{"formula": "(11-20) trigonal ordered Hg0.5Zn0.5Se surface", "sg": "P3m1", "case": "slab thickness = 8.5 Å", "xc": "HSE06", "electron affinity [eV]": 4.23}
{"formula": "(10-10) trigonal Cu1 Ni1 Sb2 surface", "sg": "P-3m1", "case": "slab thickness = 14.0 Å", "xc": "r2SCAN", "calculated band gap [eV]": 0.00}
{"formula": "Al2AsSb", "sg": "R3m", "case": "Si substituting for Al (next to 1 As and 3 Sb), under +1.5% of biaxial strain in the (0001) plane ({111} on the underlying cubic axes), 1 in 14", "xc": "LDA", "lattice constant a [Å]": 4.225, "lattice constant c [Å]": 20.14, "mean distance from the doped site to its 4 nearest neighbours [Å]": 2.526, "change in volume per atom [%]": -0.673}
{"formula": "cubic Cd1 Cs1 I3", "sg": "Pm-3m", "xc": "PBEsol", "volume [Å³ per atom]": 41.0}
{"formula": "(001) orthorhombic Si2 Ta1 surface", "sg": "Fddd", "case": "slab thickness = 10.8 Å", "xc": "PBEsol", "density of states within about 0.2 eV of the Fermi level [states/eV per atom]": 0.645}
{"formula": "Ta2NbSi6", "sg": "C222", "case": "(001) surface, 19.7 Å film", "xc": "PBE", "density of states within about 0.2 eV of the Fermi level [states/eV per atom]": 0.568}
{"formula": "Si1 Ti1", "case": "(100)-oriented film, approximately 10 Å thick, with V on the outermost Si sites", "xc": "PBEsol", "remark": "doubtful", "mean distance to the nearest neighbour [Å]": 2.309, "distance from a replaced site to the nearest atom of the rest of the film [Å]": 1.918}
{"formula": "Sc2 Se1 Te2", "case": "neutral Te vacancy (6-fold site) in a sheet, periodic cell with 35 atoms", "xc": "PBEsol", "height between the outermost atoms [Å]": 6.659, "mean outward shift of the defect site's first shell of neighbours [Å]": 0.017, "largest shift of a host atom [Å]": 0.071}
{"formula": "(100) orthorhombic Co2 Ni1 Si6 surface", "sg": "Immm", "case": "slab thickness = 3.8 Å", "xc": "PBEsol", "surface energy [J/m²]": 1.80}
{"formula": "rhombohedral C1 N2 Ta3", "sg": "R32", "xc": "LAK", "density of states within about 0.4 eV of the Fermi level [states/eV per atom]": 0.443, "energy of mixing from TaN and TaC in the P-6m2 structure [meV/atom]": -24.04}
{"formula": "(100) orthorhombic C1 Cs1 N1 S1 surface", "sg": "Pnma", "case": "slab thickness = 11.9 Å", "xc": "PBE", "electron affinity [eV]": 1.31}
{"formula": "tetragonal Ag9 Au1 In2", "sg": "P4/mmm", "case": "neutral Au-on-In antisite defect, relative to the pure elements, supercell of 24 atoms", "xc": "vdW-DF", "defect formation energy [eV]": -0.30}